With r²SCAN+rVV10, we obtain for P63/mmc GaS(0001) on P63/mmc WSe2(0001) a work of interfacial separation of 0.251 J/m², a shortest interatomic distance across the interface of 3.54 angstrom and a potential step due to the interface dipole of -0.00931 eV.

Calculations on cubic CdS(110)/zinc-blende BN(110) with r²SCAN+rVV10 with HSE06 band edges yield a valence band discontinuity ΔE_v (positive if higher in CdS) of 0.785 eV and a conduction band discontinuity ΔE_c (positive if higher in CdS) of -2.90 eV.